When TiTaAl2 (space group C2/m) (-0.75% uniaxial strain along [010]) is calculated with MACE-MPA-0 (machine-learned potential), the volume is 16.3 Å^3/atom.

When Y9V8Fe2Ge10 (space group Immm, #71) is calculated with DFT (PBE), the volume is 18.8 Å^3/atom.